First-principles data

RuAl(110) with a terrace Cl coverage of 4.0 nm⁻², etch step *RuCl3 + *Cl → RuCl4(g) (the Ru is an adatom, and takes Cl from the terrace), 1.00 nm² slab cell | r2SCAN+rVV10 (remark: not checked against measurements; r2SCAN+rVV10's magnetism here may be an artefact) | activation energy 0.02 eV | reverse reaction barrier with the products still adsorbed 0.52 eV
Si₂H₆* + I* → SiH₃SiH₂* + HI* on Mo(321) (5.4 I/nm² precoverage), slab cell with a surface area of 1.11 nm² | optB88-vdW//rev-vdW-DF2 (remark: not checked against measurements; the layer rearranges into a higher form than its reference, and a lower one may exist; an adsorbed state may be short-lived; it may split as it lands; an adsorbate has partly split) | reaction energy E_rxn, non-interacting separate adsorbates 0.35 eV
dissociation of adsorbed SiI₃N(CH₃)₂ to adsorbed N(CH₃)₂ and SiI₃ on Si-terminated HfSi(210) (lattice constants b < c < a) | RPBE//rev-vdW-DF2 (remark: it probably has a faster way to split; only an estimate, as no saddle converged) | saddle-point energy with respect to the gaseous reactant -0.26 eV
elemental silicon (Si), (Pd(Si) + Hᵢ) complex, lowest formation energy configuration for each q | HSE06 | ΔEf (q = 0) at a hydrostatic volume change ΔV/V0 = -1.5% 8 meV | ΔEf (q = 0) at a hydrostatic volume change ΔV/V0 = +1.5% -10 meV | formation energy relative to the unstrained crystal at -2% biaxial strain in the (001) plane, most stable orientation, defect charge 0 -169 meV | formation enthalpy change of the defect in charge state 0 with uniaxial loading along [110] to -1% strain, preferred orientation -78 meV | formation enthalpy change of the defect in charge state 0 with uniaxial loading along [110] to +1% strain, preferred orientation -104 meV